{"compound": "2H-SnS2", "system": "-0.8% equibiaxial strain in (0001)", "method": "PBE+D3", "cell volume per atom [Å³/atom]": 23.0}
{"compound": "B2NAs", "space_group": "P-3m1", "method": "DFT (r2SCAN)", "remark": "doubtful: it includes the strain energy of another functional's geometry", "heat of formation [eV per atom]": -0.02}